{"compound": "4H-SiC", "system": "(0001) biaxial strain, ε = +1.5%", "method": "DFT (PBEsol)", "lattice constant a [Å]": 3.126, "lattice constant c [Å]": 10.05, "density [g/cm³]": 3.131, "mean distance to the nearest neighbour [Å]": 1.896, "shortest distance from Si to its first shell of neighbours [Å]": 1.893, "longest distance from Si to its first shell of neighbours [Å]": 1.908, "measured": "unstrained SiC (4H, P63mc): a = 3.073, c = 10.115 Å, density 3.21 g/cm³"}
{"compound": "rutile WO2", "system": "(001) biaxial strain, ε = -2.4%", "method": "DFT (PBEsol)", "lattice constant a [Å]": 4.847, "lattice constant c [Å]": 2.727, "density [g/cm³]": 11.19, "mean distance to the nearest neighbour [Å]": 1.935, "shortest distance from O to its first shell of neighbours [Å]": 1.935, "longest distance from O to its first shell of neighbours [Å]": 2.022, "measured": "unstrained WO2 (P21/c): density 10.8 g/cm³"}
{"compound": "ZnMgNI", "space_group": "No. 160", "system": "at 16 GPa", "method": "DFT (PBE)", "lattice constant a [Å]": 3.371, "lattice constant c [Å]": 18.05, "density [g/cm³]": 6.465, "mean distance to the nearest neighbour [Å]": 2.317, "shortest distance from Zn to its first shell of neighbours [Å]": 2.126, "longest distance from Zn to its first shell of neighbours [Å]": 2.126}
{"compound": "InSbO4", "space_group": "No. 115", "system": "at 2 GPa", "method": "DFT (PBEsol)", "lattice constant a [Å]": 3.541, "lattice constant c [Å]": 5.394, "density [g/cm³]": 7.378, "mean distance to the nearest neighbour [Å]": 2.055, "mean distance from the Sb site to its 4 nearest neighbours [Å]": 2.011, "measured": "InSbO4 (tetragonal, P42/mnm) at ambient pressure: density 6.89 g/cm³ (calculated from lattice parameters)"}
{"compound": "tantalum nickel silicide Ta6Ni16Si7", "space_group": "No. 225", "method": "DFT (PBE)", "lattice constant a [Å]": 11.23, "measured": "a = 11.215 Å (Th6Mn23 type (G phase))"}
{"compound": "intermetallic Ta2Ru2IrCo3", "space_group": "No. 12", "method": "DFT (PBEsol)", "lattice constant a [Å]": 9.096, "lattice constant b [Å]": 5.326, "lattice constant c [Å]": 5.300, "density [g/cm³]": 14.70, "mean distance to the nearest neighbour [Å]": 2.635, "β of the conventional cell [°]": 124.8}
{"compound": "lanthanum iron aluminum oxide La2FeAlO6", "space_group": "No. 123", "system": "at 10 GPa", "method": "DFT (PBE)", "lattice constant a [Å]": 3.766, "lattice constant c [Å]": 7.592, "density [g/cm³]": 7.041, "mean distance to the nearest neighbour [Å]": 2.034, "shortest distance from La to its first shell of neighbours [Å]": 2.663, "longest distance from La to its first shell of neighbours [Å]": 2.676}
{"compound": "intermetallic Co6Pd", "space_group": "No. 164", "system": "(0001) biaxial strain, ε = +1.5%", "method": "DFT (PBEsol)", "lattice constant a [Å]": 2.557, "lattice constant c [Å]": 27.93, "density [g/cm³]": 9.663, "mean distance to the nearest neighbour [Å]": 2.434, "shortest distance from Pd to its first shell of neighbours [Å]": 2.557, "longest distance from Pd to its first shell of neighbours [Å]": 2.629}
{"compound": "GdPtGa", "space_group": "Pnma", "method": "PBE+U", "lattice constant a [Å]": 7.024, "lattice constant b [Å]": 4.461, "lattice constant c [Å]": 7.767}
{"compound": "cobalt zirconium nickel silicide CoZr3Ni2Si3", "space_group": "No. 156", "method": "DFT (PBE)", "lattice constant a [Å]": 3.964, "lattice constant c [Å]": 11.10, "density [g/cm³]": 5.873, "mean distance to the nearest neighbour [Å]": 2.476}
{"compound": "La2OsCo3", "space_group": "P63/mmc", "method": "DFT (PBE)", "lattice constant a [Å]": 5.360, "lattice constant c [Å]": 8.306}
{"compound": "tungsten rhenium oxide WReO6", "space_group": "No. 123", "system": "(110) biaxial strain, ε = -3%", "method": "DFT (PBE)", "lattice constant a [Å]": 3.803, "lattice constant c [Å]": 7.402, "density [g/cm³]": 7.239, "mean distance to the nearest neighbour [Å]": 1.872, "shortest distance from W to its first shell of neighbours [Å]": 1.868, "longest distance from W to its first shell of neighbours [Å]": 1.902}